When a neutral Hf vacancy in HfZr2Pd (P4/mmm) (32-atom cell, from the pure elements) is calculated with r2SCAN-L (remark: doubtful: it includes the strain energy of another functional's geometry), the formation energy is 2.79 eV. When the V_Ag^{×} defect (next to 9 Ag and 3 In) in In4Ag5Au3 (P3m1) (48 atoms per supercell, pure elements as reference) is calculated with HSE06 (remark: doubtful: it includes the strain energy of another functional's geometry), the formation energy is 0.60 eV. We ran HSE06 on the (11-20) surface of LaCrAs2 (R-3m) (6.0 Å film) and found that its calculated band gap is 0.00 eV. When the Br_Te defect in Th3P4-type La3Te4 (1 in every 16 substituted) is calculated with HSE06, the substitution energy is 0.15 eV.